Computed values

r2SCAN gives Au3 Ni1 Sc2 (P4mm, no. 99) an Im ε_inter at ħω = 3 eV of 15 and an Im ε_inter at ħω = 5 eV of 9.5.